{"compound": "cerium antimonide (CeSb2)", "space_group": "Cmce, No. 64", "system": "(110) facet, CeSb2 termination above CeSb2", "method": "r²SCAN+rVV10", "specific surface energy [J m-2]": 0.94}